Computed values

At the DFT-r2SCAN level, BiO4Ta (space group P2/c, No. 13) shows a calculated band-gap energy of 3.13 eV. Experimentally, BiO4Ta (phase not stated) has a band gap of 2.7 eV.